[HSE06-D3(BJ)//r2SCAN+rVV10] a-SiO2 surface, OH coverage 4.1 nm⁻², etch step (*O)2SiF2 + HF(g) + NH3(g) → (*O)SiF3 + *OH + NH3(g) (HF breaking the Si-O back bond, with NH3 as the proton's relay; once the site has reacted with 1 HF), at a site where one Si atom starts bonded to F at 1.57, F at 1.57, O at 1.61, O at 1.61 Å, 1.45 nm² cell (remark: not checked against measurements; a proton is already shared or passed in the adsorbed state; one patch of a glass that a learned potential made; one site of one small amorphous model; the surface is metastable, as it has a lower form): co-adsorption energy of both molecules before reaction (negative if bound) = -1.55 eV